Calculated properties

crystal & symmetry & case & method & remark & result \\
\hline
Mg2HgZnS4 & P3m1 & - & r2SCAN+SOC & - & orientationally averaged effective hole mass (harmonic average) 0.501 m0 \\
Sc8PdCu2 & C2/m & (110) surface, 4.5 Å film & DFT (r2SCAN) & - & E_surf 1.4 J m⁻² \\
strontium metatantalate (SrTa2O6) & C2/m, No. 12 & (0 1 0) slab, 5.8 Å film & hybrid DFT (HSE06) & - & nearest-neighbor distance averaged over all atoms 1.916 angstrom; distance between the top and bottom atomic planes of the slab 4.743 angstrom; minimum nearest-neighbour distance 1.764 angstrom \\
Be2MgP2 (11-20) surface & P-3m1, No. 164 & 7.3 Å film & hybrid DFT (HSE06) & - & calculated E_g^dir 2.108 eV \\
GeRu4SnZn2 & P4/mmm, No. 123 & Mg substitutional on Sn, 1 in 4 & DFT-PBEsol & - & substitutional energy 0.7 eV \\
NbTa2W5 & P2/m, No. 10 & Hf substitutional on Ta (next to 2 Nb, 2 Ta and 4 W), 25% Hf & PBEsol+DMFT & - & max. long-lived d moment (PM state) 0.080 μ_B; maximum equal-time d-shell moment 1.714 μ_B \\
In2Ga4AlSb7 & Imm2 & Sn substituting for Sb (next to 1 Ga and 3 In), 1 in 14 & DFT-PBEsol & - & calculated energy separation between the highest filled and lowest empty states 0.000 eV \\
SrGa3Al4 & P4/mmm & Sn substituting for Al, 1 in 16 & DFT (r2SCAN) & - & lattice constant a 4.565 angstrom; c 7.899 angstrom; doped-site bond distance d_avg, averaged over the 5 nearest neighbours 2.761 angstrom; lattice volume change on a per-atom basis 2.095 % \\
Ir2TaTi (1 1 0) surface & P4/mmm, No. 123 & 10.2 Å film & DFT (r2SCAN) & - & calculated bandgap energy 0.0 eV \\
O4SiSn & P6_3, No. 173 & - & hybrid DFT (HSE06) & - & atomic volume 20 Å³ per atom \\
Au3RbSi & R3m, No. 160 & - & DFT (r2SCAN) & - & formation energy from the elements -0.3 eV atom⁻¹ \\
AgAu2 (1 0 0) surface & Pnma, No. 62 & 11.6 Å film & HISS & doubtful: it includes the strain energy of another functional's geometry & E_surf 1.1 J m⁻² \\
Sc4Pd2AgIn & R-3m & neutral Pd vacancy, 32-atom cell & DFT (r2SCAN) & - & DOS within ~0.4 eV of E_F 0.746 states/eV per atom \\
Ag3Al2NiTi6 & I4mm, No. 107 & - & DFT (r2SCAN) & - & atomic volume 16 Å³ per atom \\
Ge2SbSe3 & P-1, No. 2 & - & r2SCAN+rVV10 & - & lattice constant a 3.717 angstrom; b-axis length 7.885 angstrom; c 10.60 angstrom \\
V6FeIr & Pm-3 & Mn substituting for Fe, 1 in 4 & DFT-PBEsol & - & substitutional energy 0.1 eV \\